| Crystal | Space group | observed | Functional | Result |
|---|---|---|---|---|
| CaGeO$_8$P$_2$ | C2/c, monoclinic | - | DFT-r2SCAN | theoretical smallest valence-to-conduction band separation at the same k-point 5.44 eV |
| SrCu2GeSe4 | Ama2 | - | DFT-HSE06 | theoretical smallest valence-to-conduction band separation at the same k-point 1.86 eV; bandgap calculated with spin–orbit coupling (SOC) 1.71 eV |
| silicon monotelluride | R3m, rhombohedral | - | DFT-HSE06 | theoretical smallest valence-to-conduction band separation at the same k-point 0.31 eV |
| tetragonal NaTaO3 | P4/mbm | NaTaO3 (perovskite): band gap 4.0 eV (undoped photocatalyst); NaTaO3 (perovskite, Pnma): band gap 4.0 eV (powder, solid-state synthesis at 850 °C) | DFT-HSE06 | theoretical smallest valence-to-conduction band separation at the same k-point 4.21 eV; bandgap calculated with spin–orbit coupling (SOC) 3.66 eV |